First-principles data

Pd4Ge (P-1), (1-11) surface by DFT (r2SCAN) => r2SCAN energy change on adsorption of H₂S without dissociation -0.78 eV
NiYSi₂ (131) surface (#63) by DFT (r2SCAN) => r2SCAN energy change on adsorption of H₂S without dissociation -0.76 eV
FeSi-type GaPd (210) surface by DFT (r2SCAN) => r2SCAN energy change on adsorption of H₂S without dissociation -0.53 eV
Ga₃Pd₅ (201) surface (#55) by DFT (r2SCAN) => r2SCAN energy change on adsorption of H₂S without dissociation -0.64 eV